monoclinic S4TeZr [P2/m] by GGA-PBEsol (remark: doubtful: it includes the strain energy of another functional's geometry) => formation energy per atom -0.77 eV atom⁻¹
tetragonal Cr8Ni [I4/mmm] by PET-OMat-S (machine-learned potential) => formation energy per atom 0.10 eV atom⁻¹